Simulation summary

Na5Cl4Br(110) surface (C2/m), 3.8 Å film
functional: HISS
ionisation energy: 7.9 eV

PbSnTe2 (Amm2), sheet, 1 layer
functional: DFT (PBEsol)
remark: doubtful
ionisation energy: 4.2 eV

CaAg2Se2 (P-3m1), (11-20) surface, 8.6 Å film
functional: HSE06 hybrid DFT
ionisation energy: 5.2 eV

Ag2HgSnS3Te (Cm), (010) surface, 12.3 Å film
functional: r2SCAN meta-GGA
ionisation energy: 6.0 eV